Simulation summary

Crystal  Space group  Theory  Result
Sn7Pd2Ca3  Cmmm  DFT (r2SCAN)  ω_p 4.66 eV; square root of the mean-square Fermi velocity 7.23 ×10⁵ m/s; ρ_0 × λ 17.2 ×10⁻¹⁶ Ω m²; lowest plasma frequency ω_p 2.97 eV; maximum plasma frequency 5.36 eV; resistivity × MFP along the best axis 13.4 ×10⁻¹⁶ Ω m²
AlCuScY  F-43m  DFT (r2SCAN)  elastic constant C11 110 GPa; elastic constant C12 61.3 GPa; elastic constant C44 45.9 GPa